formula; symmetry; case; functional; remark; result
monoclinic ZrO2; -; H–O complex (H_i–O_i), charge state -1; r2SCAN; such values missed their lab check; "initial-state O 1s binding-energy shift from the perfect crystal (one atom 0.5 Å from the defect's centre) 0.23 eV; initial-state O 1s binding-energy shift from the perfect crystal (one atom 2.2 Å from the defect's centre) -0.31 eV; initial-state O 1s binding-energy shift from the perfect crystal (one atom 2.3 Å from the defect's centre) -0.28 eV; initial-state O 1s binding-energy shift from the perfect crystal (one atom 2.4 Å from the defect's centre, the lower in value of 2 sorts there) -0.57 eV; initial-state O 1s binding-energy shift from the perfect crystal (one atom 2.4 Å from the defect's centre, the higher in value of 2 sorts there) -0.12 eV; initial-state O 1s binding-energy shift from the perfect crystal (one atom 2.6 Å from the defect's centre) -0.38 eV"
baddeleyite-type HfO2; -; substitutional Hg on the Hf site (HgHf), charge state -2; r2SCAN; such values missed their lab check; "initial-state O 1s binding-energy shift from the perfect crystal (one atom 2.2 Å from the defect's centre, the lower in value of 2 sorts there) -0.76 eV; initial-state O 1s binding-energy shift from the perfect crystal (one atom 2.2 Å from the defect's centre, the higher in value of 2 sorts there) -0.66 eV; initial-state O 1s binding-energy shift from the perfect crystal (one atom 2.3 Å from the defect's centre) -0.56 eV; initial-state O 1s binding-energy shift from the perfect crystal (one atom 2.4 Å from the defect's centre, the lower in value of 2 sorts there) -0.81 eV; initial-state O 1s binding-energy shift from the perfect crystal (one atom 2.4 Å from the defect's centre, the higher in value of 2 sorts there) -0.61 eV; initial-state O 1s binding-energy shift from the perfect crystal (one atom 2.5 Å from the defect's centre, the lower in value of 2 sorts there) -0.84 eV"
α-quartz SiO2; P3221; C on Si's site next to Ge on Si's site, charge 0; r2SCAN; such values missed their lab check; "initial-state O 1s binding-energy shift from the perfect crystal (one atom 0.7 Å from the defect's centre) 0.76 eV; initial-state O 1s binding-energy shift from the perfect crystal (one atom 1.9 Å from the defect's centre) 0.59 eV; initial-state O 1s binding-energy shift from the perfect crystal (one atom 2.3 Å from the defect's centre) 0.28 eV; initial-state O 1s binding-energy shift from the perfect crystal (one atom 2.4 Å from the defect's centre) 0.57 eV; initial-state O 1s binding-energy shift from the perfect crystal (one atom 2.5 Å from the defect's centre) 0.55 eV; initial-state O 1s binding-energy shift from the perfect crystal (one atom 2.7 Å from the defect's centre) 0.21 eV"